Computed values

DFT (PBEsol) run on CsInSe3 (P21/c, #14) finished: mean bond length between the Se site and its 2 nearest neighbours = 2.538 Å